Task: estimate the r²SCAN result for N on C's site near the interface of nitrided SiO2 on the polar faces of 4H-SiC (3.8 Å into the 4H-SiC from interface 1, the Si face, (0001), of 4H-SiC against nitrided SiO2) (remark: one site in one model; one charge is only metastable; the same calculation in HSE06 missed its lab check).
Answer: transition level above valence band of 4H-SiC (+1/0) 2.91 eV, transition level above valence band of 4H-SiC (+1/-1) 2.79 eV and transition level above valence band of 4H-SiC (0/-1) 2.67 eV